Computed values

At the rSCAN level, TiTaCo2Si2 (Pmn21) shows a calculated energy band gap of 0.00 eV.
According to PBE, a MnNiAl2(110) slab (P4/mmm) (7.9 Å film) has a calculated energy band gap of 0.00 eV.
According to PBEsol, a CaC2-II(010) slab (8.2 Å film) has a calculated energy band gap of 1.90 eV.
At the r2SCAN level, an isolated sheet of WSeTe (P63mc) (1 layer) shows a calculated energy band gap of 1.53 eV.